Computed values

hexagonal lanthanum(III) oxide | SCAN | computed smallest direct band-gap energy Eg,dir 4.32 eV; vs experimental value: La2O3 (C-form, Ia-3): optical gap = 5.6 eV (film, onset of strong absorption, UV absorption edge)